Simulation summary

PET-OMat-S (machine-learned potential) run on orthorhombic Ge5 V2 Zr4 [Ibam] (remark: without LO-TO splitting) finished: maximum zone-center phonon frequency (no LO-TO splitting) = 290 cm-1
PET-OMat-S (machine-learned potential) run on cubic Pt7 V1 [Fm3̄m] finished: polycrystalline longitudinal sound velocity = 4.117 km s⁻¹, polycrystalline transverse sound velocity = 1.867 km s⁻¹, θ_D^el = 252.2 K
GGA-PBEsol run on tetragonal Cd1 Mg1 O4 Zn2 [I4̄m2] finished: formation energy per atom = -1.6 eV atom⁻¹
HSE06 run on Pt2Mo-type VNi2 [Immm], +3.6% biaxial strain in the (001) plane, other dimensions held finished: density of states within about 0.2 eV of the Fermi energy = 0.675 states/eV per atom, average v_F = 4.589 10⁵ m/s, strain energy E_s = 44.05 meV per atom, ⟨σ_∥⟩ (tension positive) = 16.20 GPa
MACE-MPA-0 (machine-learned potential) run on tetragonal Au1 K5 O2 Se1 [P4/mmm] finished: K_0 = 23 GPa
rVV10 run on rhombohedral Br6 Ge1 Pb2 [R3̄m] (remark: without LO-TO splitting) finished: maximum zone-center phonon frequency (no LO-TO splitting) = 170 cm-1
revTPSS run on monoclinic Cd1 Cs4 Ge2 Zn1 [C2/m] finished: calculated energy band gap = 0.4 eV
TM run on trigonal Ba3 Mn2 O9 Sc1 [P3̄m1] (remark: doubtful: it includes the strain energy of another functional's geometry) finished: formation energy per atom = -2.6 eV atom⁻¹
GGA-PBEsol run on tetragonal Ba2 Bi1 Nb1 O6 [I4/m] finished: formation energy per atom = -2.6 eV atom⁻¹
HISS run on monoclinic Al3 Co1 W4 [Cm], on the lattice of Ti4CoAl3 finished: magnetic moment per atom = 0.3 μB/atom
r²SCAN run on orthorhombic Fe5 Ni1 Pt4 [Pmmm], +3.6% biaxial strain in the (001) plane finished: cell volume per atom = 14 Å³/atom
GGA-PBEsol run on orthorhombic Au4 Hf1 Sc1 Si2 [Amm2], -1.6% biaxial strain in the (001) plane finished: cell volume per atom = 17 Å³/atom
GGA-PBEsol run on mu-Nb₇Ni₆, at 20 GPa finished: density of states within about 0.4 eV of the Fermi energy = 0.918 states/eV per atom
PET-MAD-S 1.6+D3(BJ) (machine-learned potential) run on rhombohedral Cl1 Cs1 F6 [R3̄] finished: formation energy per atom = -1.3 eV atom⁻¹
rev-vdW-DF2 run on TiMnTe4 [P-3m1], +3% biaxial strain in the (0001) plane finished: (0001) out-of-plane strain = -2.825 %
GGA-PBEsol run on rhombohedral Mg2 Pb5 Se2 Te5 [R3m] finished: m_h* (harmonic average over directions) = 0.158 m_0
LDA run on c-zirconia (remark: doubtful: it includes the strain energy of another functional's geometry) finished: energy relative to the Pca21 phase = 17.97 meV per atom
HSE12 run on trigonal Ba2 Mg1 Sb2 [P3̄m1] (remark: doubtful: the k-points may have missed a band edge, or a crossing of bands) finished: calculated direct band gap = 0.154 eV
r²SCAN run on monoclinic Co1 Ge4 Ir2 [C2/m] finished: magnetic moment per atom = 0.1 μB/atom
SCAN run on tetragonal Br1 F1 Na1 [I4/mmm] finished: m_h* (harmonic average over directions) = 1.205 m_0
EV93 run on Cs2GeCl3Br [I4mm] finished: calculated energy band gap = 1.8 eV
GGA-PBEsol run on RuZr5N5 [C2/m], +3% uniaxial strain along [100] (remark: doubtful) finished: strain energy E_s = 6.863 meV per atom
GGA-PBEsol run on tetragonal Mo5 Ti3 [P4/mmm], +1.2% biaxial strain in the (110) plane finished: density of states within about 0.2 eV of the Fermi energy = 1.036 states/eV per atom, strain energy E_s = 3.559 meV per atom, ⟨σ_∥⟩ (tension positive) = 2.989 GPa
LDA run on c-boron nitride, +1% biaxial strain in the (111) plane finished: strain energy E_s = 3.881 meV per atom, ⟨σ_∥⟩ (tension positive) = 10.49 GPa
SCAN+rVV10 run on triclinic Ga2 S2 Se1 Te1 Zn1 [P1], -0.8% uniaxial strain along [001] finished: median optical transition energy E_med = 5.401 eV
r2SCAN+SOC run on trigonal Ge2 Nb3 Sn2 Ti1 [P3m1] finished: formation energy per atom = -0.2 eV atom⁻¹
EAM (force field) run on Co8NiPt [P3m1] finished: K_0 = 184 GPa
SCAN run on TiZrCN [R3m] finished: density of states within about 0.2 eV of the Fermi energy = 0.292 states/eV per atom, average v_F = 6.796 10⁵ m/s
r²SCAN run on monoclinic Co4 Ge4 Ta1 V3 [Cc] finished: formation energy per atom = -0.3 eV atom⁻¹
AM05 run on orthorhombic Hg2 Te3 Zn1 [Immm] finished: density of states within about 0.2 eV of the Fermi energy = 0.557 states/eV per atom
PET-OMAD-S (machine-learned potential) run on cubic Ag3 Te4 V1 [P4̄3m] finished: cell volume per atom = 32 Å³/atom
HSE06 run on tetragonal Cu1 Pd2 Sn1 [P4/mmm] finished: cell volume per atom = 16 Å³/atom